Within CAM-B3LYP, Na2Sb2Se3S in Pm (remark: doubtful: it includes the strain energy of another functional's geometry) is found to have a ΔE_mix vs. R-3m NaSbSe2 and R-3m NaSbS2 of -7.403 meV/atom.